HfMn2SiC in Cmcm
functional: r2SCAN
nearest neighbours (Mn–C): 1.82 Å
nearest neighbours (Mn–Si): 2.31 Å
nearest neighbours (Hf–C): 2.45 Å

Zr3Fe8Cu in R3m, No. 160
functional: r2SCAN
nearest neighbours (Fe–Fe): 2.45 Å
nearest neighbours (Zr–Fe): 2.80 Å
nearest neighbours (Fe–Cu): 2.84 Å